DFT results

At the r2SCAN+U level, rhombohedral GaMoF6 (gallium molybdenum fluoride) (space group R-3) shows a r.m.s. amplitude of thermal vibration of Ga along the c-axis at T = 298 K of 0.072 Å, an rms displacement of Ga perpendicular to c at 298 K of 0.076 Å, a r.m.s. amplitude of thermal vibration of Mo along the c-axis at T = 298 K of 0.070 Å, an rms displacement of Mo perpendicular to c at 298 K of 0.073 Å, a r.m.s. amplitude of thermal vibration of F along the c-axis at T = 298 K of 0.109 Å and an rms displacement of F perpendicular to c at 298 K of 0.103 Å.

According to r2SCAN meta-GGA, RuIr3O8 (space group Immm) has an rms vibrational amplitude of Ru in the a direction at 298 K of 0.042 Å, a r.m.s. amplitude of vibration of ruthenium parallel to the b axis at 298 K of 0.046 Å, a r.m.s. amplitude of thermal vibration of Ru along the c-axis at T = 298 K of 0.048 Å, an rms vibrational amplitude of Ir in the a direction at 298 K of 0.039 Å, a r.m.s. amplitude of vibration of iridium parallel to the b axis at 298 K of 0.045 Å and a r.m.s. amplitude of thermal vibration of Ir along the c-axis at T = 298 K of 0.044 Å.

At the r2SCAN meta-GGA level, orthorhombic ordered W0.75Mo0.25 (space group Immm) shows an rms vibrational amplitude of W in the a direction at 298 K of 0.046 Å, a r.m.s. amplitude of vibration of tungsten parallel to the b axis at 298 K of 0.046 Å, a r.m.s. amplitude of thermal vibration of W along the c-axis at T = 298 K of 0.047 Å, an rms vibrational amplitude of Mo in the a direction at 298 K of 0.047 Å, a r.m.s. amplitude of vibration of molybdenum parallel to the b axis at 298 K of 0.048 Å and a r.m.s. amplitude of thermal vibration of Mo along the c-axis at T = 298 K of 0.048 Å.

According to r2SCAN meta-GGA, rhombohedral Rb2CaP2O6 (space group R-3m) has a r.m.s. amplitude of thermal vibration of O along the c-axis at T = 298 K of 0.124 Å and an rms displacement of O perpendicular to c at 298 K of 0.108 Å.

At the r2SCAN meta-GGA level, monoclinic Na2C3O2 (space group C2/c) shows an rms vibrational amplitude of O in the a direction at 298 K of 0.137 Å, a r.m.s. amplitude of vibration of oxygen parallel to the b axis at 298 K of 0.122 Å and a r.m.s. amplitude of thermal vibration of O along the c-axis at T = 298 K of 0.151 Å.

According to r2SCAN meta-GGA, orthorhombic Ca3Cu2O5 (calcium copper oxide) (space group Immm) has an rms vibrational amplitude of Ca in the a direction at 298 K of 0.076 Å, a r.m.s. amplitude of vibration of calcium parallel to the b axis at 298 K of 0.080 Å, a r.m.s. amplitude of thermal vibration of Ca along the c-axis at T = 298 K of 0.071 Å, an rms vibrational amplitude of Cu in the a direction at 298 K of 0.085 Å, a r.m.s. amplitude of vibration of copper parallel to the b axis at 298 K of 0.056 Å and a r.m.s. amplitude of thermal vibration of Cu along the c-axis at T = 298 K of 0.060 Å.

At the r2SCAN meta-GGA level, rhombohedral Sr6CaSn(BO3)6 (space group R-3) shows a r.m.s. amplitude of thermal vibration of B along the c-axis at T = 298 K of 0.077 Å, an rms displacement of B perpendicular to c at 298 K of 0.081 Å, a r.m.s. amplitude of thermal vibration of O along the c-axis at T = 298 K of 0.089 Å and an rms displacement of O perpendicular to c at 298 K of 0.098 Å.

According to r2SCAN meta-GGA, hexagonal intermetallic Co3Ni (space group P63/mmc) has a r.m.s. amplitude of thermal vibration of Co along the c-axis at T = 298 K of 0.061 Å, an rms displacement of Co perpendicular to c at 298 K of 0.062 Å, a r.m.s. amplitude of thermal vibration of Ni along the c-axis at T = 298 K of 0.065 Å and an rms displacement of Ni perpendicular to c at 298 K of 0.062 Å.

According to r2SCAN meta-GGA, GaAlAsP (space group R3m) has a r.m.s. amplitude of thermal vibration of P along the c-axis at T = 298 K of 0.080 Å and an rms displacement of P perpendicular to c at 298 K of 0.081 Å.

At the r2SCAN meta-GGA level, tetragonal YMn2Si2 (yttrium manganese silicide) (space group I4/mmm) shows a r.m.s. amplitude of thermal vibration of Y along the c-axis at T = 298 K of 0.071 Å, an rms displacement of Y perpendicular to c at 298 K of 0.064 Å, a r.m.s. amplitude of thermal vibration of Mn along the c-axis at T = 298 K of 0.064 Å, an rms displacement of Mn perpendicular to c at 298 K of 0.063 Å, a r.m.s. amplitude of thermal vibration of Si along the c-axis at T = 298 K of 0.068 Å and an rms displacement of Si perpendicular to c at 298 K of 0.069 Å.

According to r2SCAN meta-GGA, SrIr2B2 (space group Fddd) has an rms vibrational amplitude of Sr in the a direction at 298 K of 0.078 Å, a r.m.s. amplitude of vibration of strontium parallel to the b axis at 298 K of 0.072 Å, a r.m.s. amplitude of thermal vibration of Sr along the c-axis at T = 298 K of 0.095 Å, an rms vibrational amplitude of Ir in the a direction at 298 K of 0.060 Å, a r.m.s. amplitude of vibration of iridium parallel to the b axis at 298 K of 0.056 Å and a r.m.s. amplitude of thermal vibration of Ir along the c-axis at T = 298 K of 0.058 Å.

According to r2SCAN+U, trigonal SrMn2F6 (strontium manganese fluoride) (space group P-31m) has a r.m.s. amplitude of thermal vibration of Sr along the c-axis at T = 298 K of 0.090 Å, an rms displacement of Sr perpendicular to c at 298 K of 0.110 Å, a r.m.s. amplitude of thermal vibration of Mn along the c-axis at T = 298 K of 0.124 Å, an rms displacement of Mn perpendicular to c at 298 K of 0.096 Å, a r.m.s. amplitude of thermal vibration of F along the c-axis at T = 298 K of 0.148 Å and an rms displacement of F perpendicular to c at 298 K of 0.133 Å.

According to r2SCAN meta-GGA, Sr4RhO6 (space group R-3c) has a r.m.s. amplitude of thermal vibration of Sr along the c-axis at T = 298 K of 0.076 Å, an rms displacement of Sr perpendicular to c at 298 K of 0.081 Å, a r.m.s. amplitude of thermal vibration of Rh along the c-axis at T = 298 K of 0.056 Å, an rms displacement of Rh perpendicular to c at 298 K of 0.061 Å, a r.m.s. amplitude of thermal vibration of O along the c-axis at T = 298 K of 0.080 Å and an rms displacement of O perpendicular to c at 298 K of 0.087 Å.

According to r2SCAN+rVV10, trigonal intermetallic Cs3RbK2Bi2 (space group P3m1) has a r.m.s. amplitude of thermal vibration of Bi along the c-axis at T = 298 K of 0.171 Å and an rms displacement of Bi perpendicular to c at 298 K of 0.159 Å.

According to r2SCAN meta-GGA, trigonal LiBaPO4 (space group P31c) has a r.m.s. amplitude of thermal vibration of Li along the c-axis at T = 298 K of 0.104 Å, an rms displacement of Li perpendicular to c at 298 K of 0.108 Å, a r.m.s. amplitude of thermal vibration of Ba along the c-axis at T = 298 K of 0.085 Å, an rms displacement of Ba perpendicular to c at 298 K of 0.099 Å, a r.m.s. amplitude of thermal vibration of P along the c-axis at T = 298 K of 0.076 Å and an rms displacement of P perpendicular to c at 298 K of 0.081 Å.

According to r2SCAN+rVV10, rhombohedral BiInS2 (bismuth indium sulfide) (space group R-3m) has a r.m.s. amplitude of thermal vibration of Bi along the c-axis at T = 298 K of 0.122 Å, an rms displacement of Bi perpendicular to c at 298 K of 0.106 Å, a r.m.s. amplitude of thermal vibration of In along the c-axis at T = 298 K of 0.148 Å, an rms displacement of In perpendicular to c at 298 K of 0.144 Å, a r.m.s. amplitude of thermal vibration of S along the c-axis at T = 298 K of 0.117 Å and an rms displacement of S perpendicular to c at 298 K of 0.104 Å.